DFT results

Li2CuO2 (space group C2/m) / r2SCAN meta-GGA / calculated VBM–CBM gap: 1.42 eV
monoclinic strontium zinc bismuth antimonide (Sr2ZnBiSb) (space group #11) / HSE06 hybrid DFT / calculated VBM–CBM gap: 0.00 eV
triclinic C13H15ClN4O3 (space group #1) / HSE06 hybrid DFT / calculated VBM–CBM gap: 4.57 eV
CsLiThS3 (space group Cmcm) / HSE06 hybrid DFT / calculated VBM–CBM gap: 3.70 eV
rhombohedral gallium rhodium oxide (GaRhO3) (space group #148) / r2SCAN meta-GGA / calculated VBM–CBM gap: 1.77 eV
monoclinic SeTa2Te2 (space group #12) / HSE06 hybrid DFT / calculated VBM–CBM gap: 0.00 eV
La2MnIr4As3 (space group P-4m2) / r2SCAN meta-GGA / calculated VBM–CBM gap: 0.00 eV
SrCu2Se2 (space group Pnma) / HSE06 hybrid DFT / calculated VBM–CBM gap: 1.51 eV
zeta-O5V2 / HSE06 hybrid DFT / calculated VBM–CBM gap: 2.85 eV; vs measured: O5V2 (Pmmn): band gap 2.1 eV
LaFeN3 (space group P-1) / HSE06 hybrid DFT / calculated VBM–CBM gap: 0.54 eV
monoclinic GdSe4SiTl (space group #4) / HSE06 hybrid DFT / calculated VBM–CBM gap: 2.77 eV
orthorhombic calcium cadmium oxide (CaCd3O4) (space group #65) / HSE06 hybrid DFT / calculated VBM–CBM gap: 1.59 eV
tetragonal intermetallic Ti2Co2PdAl5 (space group #127) / r2SCAN meta-GGA / calculated VBM–CBM gap: 0.00 eV
TaMo2Te2Se4 (space group P3m1) / HSE06 hybrid DFT / calculated VBM–CBM gap: 0.00 eV
orthorhombic barium titanium nitride (Ba7TiN6) (space group #60) / HSE06 hybrid DFT / calculated VBM–CBM gap: 2.07 eV
monoclinic calcium manganese bromide (CaMn5Br12) (space group #12) / HSE06 hybrid DFT / calculated VBM–CBM gap: 4.24 eV
Li5TcO6 (space group C2/m) / HSE06 hybrid DFT / calculated VBM–CBM gap: 2.58 eV
CsKSe (space group Pnma) / HSE06 hybrid DFT / calculated VBM–CBM gap: 3.19 eV
monoclinic InS4Sb (space group #10) / HSE06 hybrid DFT / calculated VBM–CBM gap: 1.12 eV
C15H14BrCuN3O2 (space group P-1) / r²SCAN+rVV10 / calculated VBM–CBM gap: 1.48 eV
hexagonal F8IRb3 (space group #186) / r2SCAN meta-GGA / calculated VBM–CBM gap: 4.05 eV
RbCeAuS3 (space group Cmcm) / HSE06 hybrid DFT / calculated VBM–CBM gap: 1.75 eV
HfTi3Si4 (space group Pm) / HSE06 hybrid DFT / calculated VBM–CBM gap: 0.00 eV
monoclinic C8H6Cl3NO (space group #7) / HSE06 hybrid DFT / calculated VBM–CBM gap: 4.30 eV
monoclinic cesium dysprosium erbium selenide (Cs3DyEr2Se6) (space group #12) / HSE06 hybrid DFT (remark: 4f levels left out) / calculated VBM–CBM gap: 2.57 eV
tetragonal intermetallic Nb6MnRu (space group #139) / r2SCAN meta-GGA / calculated VBM–CBM gap: 0.00 eV
BaCo2Ga2 (space group Fddd) / r2SCAN meta-GGA / calculated VBM–CBM gap: 0.00 eV
Sc5Co4In (space group P4/mmm) / r2SCAN meta-GGA / calculated VBM–CBM gap: 0.00 eV
orthorhombic gold aluminum sulfide (AuAlS2) (space group #72) / r²SCAN+rVV10 / calculated VBM–CBM gap: 1.63 eV
cubic intermetallic LiYPtSn (space group #216) / r2SCAN meta-GGA / calculated VBM–CBM gap: 0.82 eV
tetragonal Ba2BiCa2SbSe (space group #107) / HSE06 hybrid DFT / calculated VBM–CBM gap: 0.97 eV
rhombohedral lithium protactinium neptunium oxide (Li2PaNpO6) (space group #148) / HSE06 hybrid DFT / calculated VBM–CBM gap: 2.92 eV